Calculated properties

Fe2SnBr6Cl2 [P-3]; HSE06; theoretical E_gap 2.12 eV
NaGeBr3 [R3c]; HSE06; theoretical E_gap 2.75 eV
BiAlCrO6 [P42nm]; r2SCAN; theoretical E_gap 0.62 eV
Sm4GaSbS9 [Aea2]; HSE06 (remark: 4f levels left out); theoretical E_gap 3.08 eV; vs expt.: band gap 2.23 eV (orthorhombic)